Simulation summary

## MoNb3Se8 (Pm, #6)
r2SCAN results
spread of the superconducting gap over the Fermi surface in r2SCAN: 110 %
coherence length without defects in r2SCAN: 5 nm
London penetration depth without defects in r2SCAN: 179 nm
product of λ and the phonons' mean square energy in r2SCAN: 325 meV²
logarithmic mean energy of the phonons that couple in r2SCAN: 8.5 meV

## AlZr5 (Cmmm, #65)
r2SCAN results
spread of the superconducting gap over the Fermi surface in r2SCAN: 14 %
coherence length without defects in r2SCAN: 17 nm
London penetration depth without defects in r2SCAN: 87 nm
product of λ and the phonons' mean square energy: 252.8 meV²
logarithmic mean energy of the phonons that couple in r2SCAN: 14.2 meV

## N4TaTi4 (I4/m, #87)
r2SCAN results
spread of the superconducting gap over the Fermi surface in r2SCAN: 60 %
coherence length without defects in r2SCAN: 151 nm
London penetration depth without defects: 70 nm
product of λ and the phonons' mean square energy in r2SCAN: 951 meV²
logarithmic mean energy of the phonons that couple in r2SCAN: 33.1 meV

## C2TaZr (R-3m, #166)
r2SCAN results
spread of the superconducting gap over the Fermi surface in r2SCAN: 31 %
coherence length without defects in r2SCAN: 168 nm
London penetration depth without defects in r2SCAN: 40 nm
product of λ and the phonons' mean square energy in r2SCAN: 1234 meV²
logarithmic mean energy of the phonons that couple in r2SCAN: 30.1 meV